When Sn3PtS6Se2 (space group P3m1) (-1.2% uniaxial strain along [11-20]) is calculated with DFT (LDA) (remark: doubtful: the gap is so narrow that the bands may be crossed or inverted), the theoretical Eg^dir is 1.263 eV.